When thermal ALD of Ni on Ni(111) from Ni(acac)2, then NH3, then H2 (doses: 10 Pa for 2 s then 100 Pa for 10 s then 100 Pa for 10 s, with 5 s purges, acac: acetylacetonate) is calculated with a mean-field microkinetic model on optB88-vdW//rev-vdW-DF2 (worse than guessing on published processes) (remark: this model missed its lab check; the model has no sink for the precursor's carbon, so any that stays limits growth; no growth of Ni, with solid C favoured; that may be false, as this functional puts deposition too far uphill), the net GPC (Ni, 100 °C) is 0.0060 atoms/nm².